orthorhombic TlZnMoO5H in Pnma | r2SCAN+rVV10 | density: 6.19 g/cm³ | energy above competing phases: -8 meV/atom | cohesive energy: 4.66 eV/atom
triclinic NaSbBr3F in P-1 | r2SCAN meta-GGA | density: 3.98 g/cm³ | energy above competing phases: 29 meV/atom | cohesive energy: 2.85 eV/atom
triclinic Y2SiO7C in P-1 | r2SCAN meta-GGA | density: 4.36 g/cm³ | energy above competing phases: -25 meV/atom | cohesive energy: 6.79 eV/atom; vs expt.: density = 4.47 g/cm³ (iimoriite)
tetragonal TiCa4Ge3N8 in P-4 | r2SCAN meta-GGA | density: 4.14 g/cm³ | energy above competing phases: 36 meV/atom | cohesive energy: 4.91 eV/atom